| crystal | symmetry | system | functional | remark | formation energy [eV/atom] | experiment |
|---|---|---|---|---|---|---|
| TaCoTe₂ | P2₁/c | 2D slab, 1 layer | PET-OMat-S (machine-learned potential) | doubtful: it includes the strain energy of another functional's geometry | -0.32 | - |
| Sc₄PTeS₂ | Imma | - | PBEsol | - | -1.58 | - |
| Cs2RuF2I2Br2 | Fmmm | - | PBEsol | - | -1.45 | - |
| BaSrNCl | R3m | - | PBEsol | - | -1.48 | - |
| Ga₅P₂As₂Sb | C2 | - | PBEsol | - | -0.30 | - |
| Sc₂HfZn₆ | P6/mmm | - | MS-PBEl | doubtful: it includes the strain energy of another functional's geometry | -0.34 | - |
| palladium(II,IV) fluoride | P321 | - | r²SCAN | doubtful: it includes the strain energy of another functional's geometry | -1.35 | Pd2F6 (R-3): formation enthalpy = -967.4 kJ/mol (298.15 K, fluorine bomb calorimetry) |
| Na2ScSbSe4 | P2/m | - | vdW-DF | - | -1.23 | - |
| Li2NbF6 | P-31m | - | PBEsol | - | -2.97 | - |
| Ti3Se2 | I4/mmm | - | rVV10 | - | -0.87 | - |
| W6P5N | P-62m | - | SevenNet-l3i5 (machine-learned potential) | - | -0.30 | - |
| LaCo2Ga5 | Immm | - | SOGGA | - | -0.51 | - |
| chalcopyrite magnesium silicon phosphide | - | - | r2SCAN+D3(BJ) | - | -0.53 | - |
| Co2Ni3Si10 | I4/mmm | - | PET-OMat-S (machine-learned potential) | - | -0.42 | - |
| Cu₂Al₂Se₂TeS | P1 | - | r²SCAN | - | -0.71 | - |
| Ga₂SiSe | I-42d | - | PBEsol | - | -0.22 | - |